Formula	Space group	Method	Limiting efficiency of a 0.5-micrometre-thick solar cell based on the direct absorption spectrum [%]
C40H24CuN6O6	P-1	r2SCAN+rVV10 shifted to the HSE06 gap	2.0
trigonal RbPu2Br6	P-31m	r2SCAN+rVV10 shifted to the HSE06 gap	5.1
monoclinic Li2Fe2Cl7	C2/m	r2SCAN+U+rVV10 shifted to the HSE06 gap	13.7
rhombohedral C12H36I4O6S6Zn	R-3	r2SCAN+rVV10 shifted to the HSE06 gap	6.0